formula	symmetry	system	functional	remark	result
rutile GeO2	P42/mnm	Rh on Ge's site, charge +1, spin 1, about D2h symmetry, nucleus: O with 3 Ge at 1.88 to 1.90 Å, 3.92 Å from the atom with the most spin, mean of 8 alike	r2SCAN on HSE06 geometries	-	quadrupolar coupling constant χ of oxygen-17 7.77 MHz; spin-up minus spin-down electron count in the atom's Voronoi cell 0.007 electrons
α-cristobalite SiO2(101) with 4.9 single silanols per nm²	-	band of the bend of OH bonded to Si (mixed with the motion of the slab's own bonds; the lower in wavenumber of 2 such; one mode per cell) at the reacting site after the step Mo(CO)6 → Mo(CO)5* + CO, 1.6 nm² cell	rev-vdW-DF2	not checked against measurements; the product may have lower forms; less sure, as it couples to atoms that were held	IR intensity per cell with the field normal to the surface 35 km/mol
beta-Ga2O3	-	Fe_{Ga}–Li_{Ga} center, charge -2, spin 5/2, on the Ga site with 6 O at a mean 2.00 Å and the Ga site with 6 O at a mean 2.00 Å, about C1 symmetry, nucleus: O with 2 Ga at 1.81 to 1.93 Å, 1 Fe at 2.01 Å and 1 Li at 2.28 Å, 2.01 Å from the atom with the most spin	HSE06	-	smallest-magnitude principal value of the ¹⁷O hyperfine tensor -9.83 MHz; ¹⁷O A-tensor eigenvalue of intermediate magnitude -11.3 MHz; principal component of A(¹⁷O) with the largest absolute value -18.1 MHz; core-polarization contribution to the ¹⁷O isotropic hyperfine coupling constant 2.62 MHz
C2H5 adsorbed on Ir(111) precovered with 1.9 (EtCp) per nm²	-	1.61 nm² cell	rev-vdW-DF2	this method missed its lab check on clean surfaces; the clean surface's cell may differ in width	coverage-induced change in adsorption energy from the clean surface (positive if weaker) 0.03 eV
amorphous InGaZnO4 of low density (5.53 g/cm³)	-	O atom (neighbours Ga at 1.77 Å (which has 3 O), In at 2.18 Å (5 O), In at 2.21 Å (5 O); 2.66 Å from the defect) at an O vacancy (charge +2; the missing O was bonded to 1 In, 1 Ga and 2 Zn; nearest metals Ga at 2.4 Å, In at 2.5 Å, Zn at 2.5 Å, Zn at 2.8 Å and Ga at 3.2 Å), 1 eV broadening, energy scale calibrated to ZnO's measured peak	r2SCAN with half a core hole	such values missed their lab check; a learned potential made the glass	O K-edge absorption onset at a cross section of 0.25 Mb 531.19 eV; centre of gravity of the oxygen K-edge X-ray absorption spectrum over 528–548 eV 538.48 eV; O K-edge XAS peak position (1st of 4 peaks) 532.7 eV; absorption peak position E_peak at the O K edge (peak 2 of 4) 538.3 eV; oxygen K-edge NEXAFS peak position (3rd peak out of 4) 540.2 eV; energy of the 4th of 4 peaks in the oxygen K-edge X-ray absorption spectrum 545.5 eV
C on Ga's site with added H near the interface of Al2O3 on cation-terminated In0.5Ga0.5As(001)	-	2.9 Å into the In0.5Ga0.5As from interface 1, the upper cation-terminated (001) face of In0.5Ga0.5As against Al2O3	HSE06	one site in one model; includes a wider rearrangement of the stack; the defect moves or rebonds away from this site; not checked against measurements	ΔE(passivation) with H2 molecules as the source or sink of atoms, for εF at midgap in In0.5Ga0.5As (negative values exothermic) -1.02 eV
a-InGaO (In:Ga = 1:5)	-	O atom (bonded to 3 Ga; 1.98 Å from the defect) at an O vacancy with two H 4.2 and 7.2 Å away (charge +2; as one H on metal and a hydroxyl; the missing O was bonded to 3 Ga; the metals nearest to the vacant site are Ga at 1.9 Å, Ga at 2.2 Å, Ga at 2.3 Å, Ga at 3.0 Å and Ga at 3.0 Å)	r2SCAN	such values missed their lab check; a learned potential made the glass	NQCC C_Q for ¹⁷O 5.90 MHz; asymmetry parameter η of the electric field gradient tensor 0.25
m-ZrO2	-	Cl_{O}–Sr_{Zr} center, charge -2, spin 1/2, on the O site with 3 Zr at a mean 2.09 Å, about C1 symmetry, nucleus: Cl with 2 Zr at 2.45 to 2.49 Å, 2 O at 2.60 to 2.68 Å and 1 Sr at 2.74 Å, part of the defect, 2.49 Å from the atom with the most spin	DD-PBE0 on HSE06 geometries	the sign means little, as η is near 1	³⁵Cl quadrupole coupling constant -13.3 MHz
YAl3N4	Cm	Ru_{i}, an ordered alloy	r2SCAN	the guest may have taken a host atom's site	ruthenium Bader net charge at a total defect charge of +1 0.27 e
zircon-type HfSiO4	-	Co_{Hf}, in its lowest form at each charge	DD-r2SCAN	not checked against measurements	V_rel (q = -2, EF = VBM) 2.9 Å³; V_rel (q = -2, EF = CBM) -4.9 Å³
fluorinated m-HfO2(-111) slab with 18.3 F atoms per nm² of surface	-	surface Hf atom (bonded to 3 O and 4 F, and to As of the adsorbate; 2.1 Å below the adsorbate-free surface's top heavy atom) beside intact adsorbed AsH3, coverage 0.76 per nm²	r2SCAN ΔSCF on r2SCAN+rVV10 geometries	its lab check passed, but had no case like this; the surface is metastable, as it has a lower form; its calibration, in a metal, may not carry over; a bond of the surface opens; less sure for a transition metal in a compound	binding energy Eb of the hafnium 4f7/2 level with respect to the vacuum level of the surface without adsorbates (calibrated to one measured line) 24.69 eV
first intermediate formed when aqueous H3PO4 cleaves the Si-N bond of the silicon nitride model cluster SiF3-NHSiH3	-	2 further explicit waters, etchant at 1 mol/L, associative path; at this point: adduct	B3LYP-D4/C-PCM	-	Si–N distance to the leaving group 1.703 Å; Si-O bond length (entering group) 1.846 Å; bond angle between the newly attached and departing groups 88 degrees
MgO	Fm-3m	Pb_{Mg}, charge +1, spin 1/2, about Oh symmetry, nucleus: Mg with 6 O at 2.03 to 2.11 Å, 4.27 Å from the atom with the most spin, mean of 6 alike	HSE06	-	magnesium-25 quadrupole coupling constant eQV_zz/h -3.66 MHz; ηQ 0.00; spin-up minus spin-down electron count in the atom's Voronoi cell 0.007 electrons; atomic s spin population ρs (PAW sphere) 0.002 electrons; atomic p spin population ρp (PAW sphere) 0.002 electrons; atomic d spin population ρd (PAW sphere) 0.001 electrons
diamond cubic Si	Fd-3m	Bi_{Si}–Sb_{Si} center, net spin 0 μB at charge +2 and 1 μB at charge +1	r2SCAN	the pair isn't bound at some charges; depends on the cell's size; this method missed its lab check	(+/2+) thermodynamic transition level above the valence band edge 0.46 eV; (+/2+) thermodynamic transition level below the conduction band edge 0.32 eV
Si2N2O	Cmc21	vanadium (V, which isn't a vacancy) on Si's site, charge -2, spin 3/2, about C1 symmetry, nucleus: V with 1 O at 1.92 Å and 3 N at 2.04 to 2.05 Å, part of the defect and with the most spin	HSE06	not checked against measurements	⁵¹V quadrupolar coupling constant 7.95 MHz; ηQ 0.45
reaction MoO2(acac)2(g) + 3 BH3(g) → Mo(s) + 2 CH2CCHCCH(g) + 3 BH2OH(g) + 3 H2O(g)	-	acac: acetylacetonate	CCSD(T) with measured sublimation enthalpies	-	298 K reaction enthalpy 2.44 eV
Ni2Al3	P-3m1	vacancy-mediated migration of Y, on Al's site, paired with a vacancy of Al	RPBE on r2SCAN geometries	not checked against measurements; activation energies built on it missed their lab check	in-plane migration barrier, (001) plane 2.36 eV; upper bound on the migration barrier for three-dimensional diffusion 2.67 eV; highest transition-state energy among the impurity hops, referenced to the ground-state impurity–vacancy complex 2.36 eV
a-GaZnO (Ga:Zn = 1:1)	-	O atom (bonded to 2 Ga and 1 Zn; 2.99 Å from the defect) at an O vacancy holding one H (charge +1; as H on metal; the missing O was bonded to 2 Ga and 2 Zn; nearest metals Ga at 1.8 Å, Ga at 2.1 Å, Zn at 2.4 Å, Zn at 2.4 Å and Zn at 3.5 Å)	LAK on r2SCAN geometries	such values missed their lab check; a learned potential made the glass	NQCC C_Q for ¹⁷O 5.28 MHz
MgAl2O4 spinel	-	Rh_{Mg}, with the pure elements as reservoirs	HSE06	a hybrid suits this metal reservoir poorly; not checked against measurements	formation energy with the Fermi level at midgap 6.22 eV; favored charge state for the Fermi level at the gap center 0.00 e; defect formation energy at the valence band maximum (q = +3) 2.09 eV; defect formation energy at the valence band maximum (q = +2) 2.69 eV; defect formation energy at the valence band maximum (q = +1) 4.03 eV; defect formation energy at the valence band maximum (q = 0) 6.22 eV
the gas-phase protolysis WO(NH2)2F2 + NH3 → WO(NH2)3F + HF	-	-	transition-state theory with Eckart tunneling on ωB97M-V//ωB97X-D3(BJ)	this method missed its lab check on rates	decadic logarithm of the fraction of reactive collisions in the infinite-pressure limit at 100 °C -10.2; decadic logarithm of the fraction of reactive collisions in the infinite-pressure limit at 200 °C -9.0; decadic logarithm of the fraction of reactive collisions in the infinite-pressure limit at 300 °C -8.2; decadic logarithm of the fraction of reactive collisions in the infinite-pressure limit at 400 °C -7.6
(10-14) NiCl2 with one additional NiCl2 unit	-	reaction Ni* + 2 Cl* + C2H6(g) → NiCl(C2H5)(g) + HCl(g) at the added Ni atom (originally bonded to 4 Cl), 1.44 nm² cell	rev-vdW-DF2//r2SCAN+rVV10	r2SCAN+rVV10 missed its lab check on which materials etch; another spin state is close in energy	overall energy of reaction per atom etched 2.12 eV
h-BN	-	O_{N}–H_{i} center, at the measured lattice, charge 0, atom: N with 3 B at 1.42 to 1.49 Å, 2.3 Å from the defect	r2SCAN ΔSCF	such values missed their lab check	binding-energy shift of the N 1s photoemission peak from its position in the defect-free material -0.55 eV; initial-state contribution to the N 1s core-level shift relative to the perfect crystal -0.54 eV; ΔEB(N 1s) due to final-state effects (vs. the pristine host) -0.01 eV
gas-phase reaction InMe2(O2CH) → InMe2 + O2CH	-	-	a collision-limit estimate on CCSD(T)//PBE0-D3(BJ)	not checked against measurements; a large T1 diagnostic; the program warned about an electronic state	upper limit of log10 k∞ (k∞ in s⁻¹) at 200 °C -31.6; upper limit of log10 k∞ (k∞ in s⁻¹) at 300 °C -22.7; upper limit of log10 k∞ (k∞ in s⁻¹) at 400 °C -16.4
hydroxylated α-Al2O3(0001), with 15.3 bridging OH per nm²	-	reaction O-H* + Si3H8 → O-SiH2(SiH3)* + SiH4 (first ligand exchange), 1.37 nm² cell	r2SCAN+rVV10	-	theoretical energy gap of the unreacted thin slab including surface states 4.97 eV; theoretical thin-slab band gap including surface states after the reaction and removal of any gaseous product 4.48 eV
the aqueous cleavage of the In-P bond of In(OH)2(H2O)-PH2 (a cluster model of InP) by OH⁻	-	no further explicit waters, etchant at 1 mol/L, hydrolysis	ωB97M-V/C-PCM//B3LYP-D4	this method missed its lab check; includes the metal's uptake of water; the metal may hold too few waters; with so few waters the separated reactants lie too high, so the etchant seems too reactive	ΔGRC relative to isolated reactants (T = 25 °C) -115.5 kJ/mol; free energy of TS1 (forming In-O, breaking In-P) relative to isolated reactants at 25 °C -4.9 kJ/mol; free energy of the intermediate referenced to the isolated reactants, bond broken with no new group other than water on the metal, T = 25 °C -9.3 kJ/mol; ΔG(separated reactants → product complex) at 25 °C -79.2 kJ/mol
gaseous butanethiol (BuSH)	-	S atom (bonded to H and C), isolated molecule	all-electron r2SCAN ΔSCF on r2SCAN+rVV10 geometries	-	shift in S 2p3/2 core ionisation energy relative to sulfur attached to 2 H in H2S gas -1.15 eV
unsupported (011) nanosheet comprising 8 cationic layers of orthorhombic Pca21-Hf0.5Zr0.5O2	-	polar axis c, Hf and Zr in alternate planes, with 1 HCl taken up on each face per 37 Å² cell	r2SCAN on r2SCAN+rVV10 geometries	not checked against measurements; it may have no barrier to the lower form; sensitive to the arrangement of H; only metastable	vacuum-level shift on going from the negatively to the positively polarised face -1.99 eV
Sn-substituted InSb (F-43m, 6.25% Sn occupancy on the In site, 9.0×10²⁰ cm⁻³)	-	periodic array of neutral dopants, at the undoped r2SCAN+rVV10 lattice, no spin-orbit coupling	HSE06 on r2SCAN geometries	not checked against measurements	height of the Fermi level above the conduction band bottom for rigid-band doping of the pure crystal to the same free-electron density 1.124 eV; rigid-band DOS at EF of the host at the same n-type carrier concentration 3.9e+21 per eV per cm³
V_O + N near the interface of a-Al2O3 on bixbyite In2O3(001)	-	7.3 Å into the bixbyite In2O3 from interface 1	TASK	one site in one model; the defect moves or rebonds away from this site; an unsure charge correction; the same calculation in HSE06 missed its lab check	+5/+4 transition level above the VBM of bixbyite In2O3 0.00 eV; +4/+2 transition level above the VBM of bixbyite In2O3 0.44 eV
cubic ZnS:Cl (F-43m) with Cl_S on 1.56% of S sites, 4.0×10²⁰ cm⁻³	-	periodic array of neutral dopants, at the undoped r2SCAN lattice, no spin-orbit coupling	LAK on r2SCAN geometries	not checked against measurements	dopant-induced VB edge shift (host-core reference) -0.023 eV; band-unfolding weight of the VBM state 97 %; VBM weight on Cl 0.2 %; ΔEC on doping (host-core aligned) -0.059 eV; remaining spectral weight at the bottom of the conduction band 98 %; Cl-projected weight of the conduction-band edge 1.2 %
beta-Si3N4	P6_3/m	vanadium replacing Si, charge -2, spin 3/2, about Cs symmetry, nucleus: Si with 4 N at 1.64 to 1.77 Å, 2.98 Å from the atom with the most spin	r2SCAN on HSE06 geometries	the isotropic part lacks core polarization	²⁹Si isotropic hf coupling (Axx + Ayy + Azz)/3 -8.64 MHz; axial spin-dipolar term b of the ²⁹Si A-tensor (A∥ = a_iso + 2b) -0.46 MHz
wet-etch step in which H3PO4 and H3O⁺ in water jointly break the Si-O bond of the SiO2 cluster model SiF3-OSi(OH)3	-	3 further explicit waters, etchant at 1 mol/L, its parts already together, an alternative to the lowest path found, associative path	LC-ωPBE-D3(BJ)/SMD//B3LYP-D4	this method missed its lab check	Gibbs free energy barrier at 25 °C (largest rise from the reactants or any preceding minimum) 60.0 kJ/mol